Simulation summary

LaNbSi3 (P63/mmc) was studied in isotropic Eliashberg theory in PBEsol, where its superconducting Tc within the isotropic approximation to Eliashberg theory equals 2.8 K. LaNi2In2 (P4/nmm) was studied in r2SCAN, where its crystal density equals 7.85 g/cm³, its formation energy ΔEcp relative to the most competing phases equals 78 meV/atom, its crystal binding energy relative to isolated atoms equals 3.98 eV per atom and its DOS at EF equals 0.76 per eV per atom.